When GaLaTe₂ [Pmc2₁] is calculated with r2SCAN, the theoretical density is 6.05 g/cm^3, the energy above the convex hull of competing phases is 57 meV atom⁻¹, the E_coh is 4.06 eV atom⁻¹ and the total DOS at the Fermi energy is 0.08 per eV per atom. We ran LDA on V₂TaC₂ [R-3m] and found that its magnetic moment per atom is 0.00 μB/atom. We ran r2SCAN on the (112) surface of La3Pt4In7 [C2/m] (remark: on (112), with the saddle 0.42 eV below the gas) and found that its ΔE‡_diss from H₂O(g) (r²SCAN) is 0.00 eV. When Ir₂MgB₂ [Fddd] is calculated with r2SCAN, the bulk modulus B_0 is 187 GPa.